Calculated properties

| Crystal | Space group | Method | Volume [Å³ per atom] |
|---|---|---|---|
| TiGa5O4 | #14 | r2SCAN | 14.4 |
| TcFeO3 | #2 | r2SCAN+U | 10.9 |